- clean (-111) surface of monoclinic HfO2, ordered monolayer of the thiol C11H24OS (R-SH → RS* + H*, R = 11-hydroxyundecyl, H* on a surface anion): rev-vdW-DF2 (remark: not checked against measurements; a small difference, which magnifies errors; at one density or more, protons moved, so the layer isn't quite the equation's product) grafting energy per additional molecule between grafting densities of 2.29 and 4.58 nm⁻² (negative = favourable) -1.8 eV
- one Bi atom on free-standing graphene with a six-atom hole (one ring) whose 6 rim atoms each carry one F, where it lands: r2SCAN+rVV10 (remark: this method missed its lab check) distance from the sheet's mid-plane 4.05 Å
- reaction [Hf(OH)2(H2O)6]²⁺ + NH2OH ⇌ [Hf(NH2O)(OH)(H2O)5]²⁺ + 2 H2O in aqueous solution, ligand, in any protonation state: hydroxylamine: ωB97M-V/SMD//B3LYP-D4 with no outer waters (remark: not checked against measurements, and ωB97M-V/SMD's mean absolute error on binding constants is 8.1 log units) log_10 K (25 °C) 6.1, standard Gibbs energy of reaction (ΔrG°) at 25 °C -34.8 kJ/mol
- gaseous RuBr2(CO)4, name: dibromotetracarbonylruthenium: r2SCAN-D4//ωB97X-D3(BJ) (remark: not checked against measurements) vertical ionization potential 8.91 eV, adiabatic ionization potential 8.64 eV, vertical electron affinity 1.17 eV, adiabatic electron affinity (anion is a weakly bound complex of fragments) 1.80 eV, anion VDE (anion is a weakly bound complex of fragments) 3.18 eV
- gas-phase reaction BMe2 → BMe + Me: a collision-limit estimate on PBE0-D3(BJ) (remark: not checked against measurements) log10 of an upper bound on the high-pressure rate constant in s⁻¹ at 200 °C -20.7, log10 of an upper bound on the high-pressure rate constant in s⁻¹ at 300 °C -14.1, log10 of an upper bound on the high-pressure rate constant in s⁻¹ at 400 °C -9.5
- wurtzite indium nitride, interstitial C atom (C_i), optimal growth conditions for doping, C at 0 eV on a chemical-potential scale where the pure element is 0: r2SCAN with HSE06 band edges (remark: an unsure finite-size correction; a lower state may be missing; not checked against measurements) defect formation energy of the +4 charge state for EF at the valence band edge -0.64 eV, defect formation energy E^f for a mid-gap Fermi level 0.72 eV
- the Σ11 (77-1)/(-5-57)[1-10] asymmetric tilt grain boundary in fcc Rh: DFT-PBEsol (remark: the same calculation in r2SCAN missed its lab check) interfacial energy of the grain boundary 1.398 J/m2
- low-density amorphous InGaZnO4 (5.24 g/cm³), O atom (bonded to 1 In, 1 Ga and 1 Zn; 2.26 Å from the defect) at interstitial H (charge -1; as H on metal; nearest metals Ga at 1.6 Å, Ga at 1.8 Å, Ga at 2.6 Å, Zn at 2.7 Å and Zn at 3.4 Å): DFT-r2SCAN (remark: not checked against measurements; a learned potential made the glass; usually not the lowest form at this charge; without the cell's charged background, about 0.2 eV higher per unit of positive charge; with the core hole its sign may differ) initial-state O 1s core-level binding energy shift relative to the O average in the defect-free film -0.32 eV, O 1s BE shift (initial state only, same atom, defective minus pristine) -0.22 eV
- the reaction SiF2* → SiF* + F* on Mo(110) precovered with 14.3 Si per nm², 1.12 nm² cell: harmonic transition-state theory on optB88-vdW//rev-vdW-DF2 (remark: the same calculation in rev-vdW-DF2 missed its lab check on clean surfaces' barriers; the saddle has no imaginary mode on a rigid slab) log10 of the forward rate constant in s⁻¹ at 200 °C 4.9, log10 of the forward rate constant in s⁻¹ at 300 °C 6.2, log10 of the forward rate constant in s⁻¹ at 400 °C 7.1, log10 of the reverse reaction rate per site in s⁻¹ at unit coverages and 300 °C 7.4, log10 of the reactive sticking coefficient at 300 °C 0.0
- CHNH2* → NH2* + CH* step on the Ni/Si-terminated NiSi(010) slab (bulk axes ordered b < a < c): r2SCAN+rVV10//rev-vdW-DF2 (remark: the same calculation in rev-vdW-DF2 missed its lab check) intrinsic activation energy of the surface step, from the adsorbed reactant 0.99 eV
- amorphous WO3 with 4.1 OH per nm² (a model of tungsten's native oxide), reaction Ru(tmm)(CO)3 → Ru(tmm)(CO)2* + CO (Ru(tmm)(CO)3 = tricarbonyl(trimethylenemethane)ruthenium) at a full inhibitor layer of acetic acid (bound by AcOH + OH* → C2H3O2* + H2O; 3.4 per nm²), less one molecule per cell,, 1.46 nm² cell: HSE06-D3(BJ)//r2SCAN+rVV10 (remark: not checked against measurements; from a constrained structure, not a true saddle; one patch of a glass that a learned potential made) energy of the transition state with respect to the separated reactants 1.21 eV, reaction barrier from the adsorbed state 2.11 eV, change in transition-state energy on inhibition, inhibited minus uninhibited, most favourable site on each surface 0.16 eV
- clean (110)-oriented RuAl surface, C atom (bonded to 3 H and Al) of intact adsorbed AlMe2Cl, 1.00 nm⁻² coverage: RPBE ΔSCF on r2SCAN+rVV10 geometries (remark: not checked against measurements; at best metastable, as a reacted form is lower) shift in C 1s binding energy from that of C bonded to 3 H and Al in gas-phase dimethylaluminum chloride (DMAC), after adding the surface's pre-adsorption work function -2.17 eV
- O in place of one Pt atom 1.0 Å below the Si-terminated PtSi(011) surface, axes b < a < c, O relaxes off the site: RPBE on rescaled rev-vdW-DF2 geometries (remark: the same calculation in rev-vdW-DF2 missed its lab check on pure metals) energy to replace one platinum atom with oxygen, using gaseous H2O minus H2 as the source and solid platinum as the sink 0.76 eV, E_segr from a like site at 4.0 Å depth to this site (negative if exothermic) -0.87 eV
- Pd-doped Σ11 (113)[1-10] symmetric tilt grain boundary in fcc Cu, one solute per 0.85 nm² of GB, occupying the most loosely packed Cu site: DFT-r2SCAN (remark: this method missed its lab check) ΔE_seg (bulk Cu substitutional reference, negative = exothermic segregation) -0.13 eV
- two-atom system of uncharged Al and K in free space, lowest-energy state found, zero impact parameter, as a function of c.m. collision energy: scalar-relativistic CCSD(T) (remark: not checked against measurements) minimum interatomic separation R_min in a collision at 1 eV 2.308 Å, minimum interatomic separation R_min in a collision at 3 eV 1.983 Å, minimum interatomic separation R_min in a collision at 10 eV 1.577 Å, minimum interatomic separation R_min in a collision at 30 eV 1.258 Å, minimum interatomic separation R_min in a collision at 100 eV 0.938 Å, minimum interatomic separation R_min in a collision at 300 eV 0.643 Å
- gaseous Ni(CO)3(NMe3), name: tricarbonyl(trimethylamine)nickel: B2GP-PLYP-D3(BJ)//ωB97X-D3(BJ) (remark: not checked against measurements; the double hybrid and the other functionals disagree) vertical ionization potential 9.36 eV, adiabatic ionization potential 8.94 eV
- clean cobalt (0001) surface, ordered monolayer of the phosphonic acid C12H27O3P (R-PO(OH)2 → RPO3H* + ½ H2, R = dodecyl), 3.81 molecules per square nanometre, with 1 in the computational cell: rev-vdW-DF2 (remark: this kind of calculation missed its lab check; such tilts were far too large) tail-group tilt (from surface normal) 52 deg
- bare Ru(0001) surface, reaction NH3 → NH2* + H* (dissociative adsorption), 1.01 nm² supercell: r2SCAN+rVV10 (remark: this method missed its lab check on barriers) energy barrier measured from the adsorbed state 1.23 eV, ETS − E(separated reactants) -0.06 eV, Ea,rev 1.44 eV
- clean GaN(10-10), neutral O atom on N's site, 1.32 nm² cell: rev-vdW-DF2//r2SCAN+rVV10 (remark: r2SCAN+rVV10 missed its lab check; the dopant has lost some of that site's bonds; the reference has a trapped carrier, so it depends on that one's depth) total-energy difference E_3rd layer − E_6th layer -0.60 eV
- a CuInP2S6-type monolayer of CuInP2S6, at +4% biaxial strain, relaxed from a polar start, dipole pointing up: HSE06 on r2SCAN+rVV10 geometries (remark: not checked against measurements) VBM at K relative to the vacuum level above -6.651 eV, Γ-point CB edge position vs. top vacuum level -4.301 eV
- Hf0.5Zr0.5O2:(Ta,N) in the polar Pca2₁ phase, 6.25% cation-site Ta and 3.12% anion-site N, fully relaxed, single Hf15Zr15Ta2O62N2 SQS: r2SCAN+rVV10 average volume per cation 33.38 Å3, average anion off-centring along the polar direction, relative to the fluorite sites 0.285 Å
- cubic germanium (Ge) (Fd-3m), 1/6[11-2](111) slip, glide set, on the plane adjacent to a pre-existing intrinsic stacking fault, as in twinning: DFT-r2SCAN modulus of the Burgers vector for this slip 2.318 Å
- fifth intermediate in the aqueous cleavage of the Ge-O bond of Ge(OH)F2-OGe(OH)3 (a cluster model of GeO2) by OH⁻, 3 further explicit waters, etchant at 1 mol/L, associative path; at this point: adduct: ωB97M-V/SMD//B3LYP-D4 Ge(central)–O(leaving) Wiberg index 0.27, q_IAO(central Ge) 1.76 e, IAO partial charge of the leaving oxygen atom -0.81 e
- 2-atom platinum nucleus on clean WC(0001) (W-terminated), most stable isomer lying flat on the surface: r2SCAN+rVV10 shortest Pt-Pt distance in the cluster 2.92 Å, shortest bond length to surface W 2.55 Å, net Bader charge of the cluster -1.50 e, total Hirshfeld spin moment of the cluster 0.0 μB, adhesion energy relative to the free cluster frozen in its supported geometry (positive = bound) 11.42 eV